| Formula | Space group | Case | Method | Remark | Result |
|---|---|---|---|---|---|
| Mn₂CoAl | F4̄3m, cubic | Zn dopant on an Al site, 25% Zn doping | PBEsol+SOC | doubtful: the moment doesn't fit the electron count, so bands are partly filled on this k-mesh | total spin magnetic moment of the cell 29.32 Bohr magnetons; highest spin moment of any atom 3.205 Bohr magnetons; maximum absolute site-resolved orbital moment m_orb 0.060 Bohr magnetons |
| GeSe2 | C2/m | P substituting for Se, 1 in 24 | rVV10 | - | total spin magnetic moment of the cell 1 Bohr magnetons; highest spin moment of any atom 0.406 Bohr magnetons |
| NaTlO₂ | P6₃/mmc, hexagonal | neutral vacancy on the Na sublattice, 32 atoms/cell | LDA | - | total spin magnetic moment of the cell 0.998 Bohr magnetons; highest spin moment of any atom 0.103 Bohr magnetons |
| Y₃MnAlS₇ | P6₃, hexagonal | As dopant on a S site (site 3 of 3), 1 out of 14 | r2SCAN+rVV10 | not the ground state | total spin magnetic moment of the cell 9 Bohr magnetons; highest spin moment of any atom 4.154 Bohr magnetons |